DFT results

Crystal  Symmetry  System  Theory  Remark  Result
titanium tin molybdenum oxide (Ti15Sn4MoO40)  P1, #1  -  r2SCANh  -  E_form -2.97 eV/atom
KLa3NiPtTe3  P-3m1, #164  -  r2SCAN+D4  -  E_form -1.40 eV/atom
yttrium hafnium nitride (Y4Hf3N8)  P4132, #213  ion: Cu, by: interstitial, directions: 1  HSE06 (on a learned potential's structures, which DFT didn't relax again where its forces were small, with any size correction from that potential's own relaxations, and in HSE06's lattice)  -  E_m (Cu_i, lowest-barrier path, HSE06) 3.83 eV
Zn2AlO3F  P41, #76  -  DFT-r2SCAN  -  E_form -2.43 eV/atom
yttrium aluminum sulfide (YAl3S6)  P-31c, #163  -  DFT-r2SCAN  -  volume 33.1 Å³ per atom
ordered Cu2Cd0.5Zn0.5GeO4(210) slab  Pbcm, #57  -  DFT-r2SCAN  -  E_surf 0.77 J/m²
Cu2Pt2Ru3IrO16  Imm2, #44  -  DFT-r2SCAN  the magnetic order is undecided  maximum on-site magnetic moment 0.75 μB; μ_0M 0.06 T; spin polarization ratio at the Fermi energy (absolute value) 9 %; ferromagnetic stabilization energy relative to the lowest competing magnetic order -23.8 meV per magnetic atom
Ra-Ir-Ga compound RaIrGa4  Pmma, #51  -  DFT-PBEsol  -  E_form -0.42 eV/atom